DFT results

cubic C(110) on cubic TiNiSn(110) | r2SCAN+rVV10 | separation work 4.47 J/m^2 | interface dipole Δ 1.41 eV